TaSi$_{2}$C$_{3}$ (Cmc2$_{1}$); vdW-DF3-opt1; N(E) within ~0.4 eV of E$_{F}$: 0.264 states/eV per atom
RhCo$_{2}$Ni$_{3}$Al$_{6}$ (P4mm); r²SCAN; N(E) within ~0.4 eV of E$_{F}$: 0.399 states/eV per atom; spin polarization near the Fermi level: 6.88 %; maximum atom-resolved spin moment: 0.698 μB